1. Mn2 P2 S1 Se5, sheet: DFT (PBE) (remark: not the ground state; doubtful: it includes the strain energy of another functional's geometry) mixing enthalpy ΔH_mix with respect to MnPSe3 and MnPS3 in the same 2D structure 3.768 meV per atom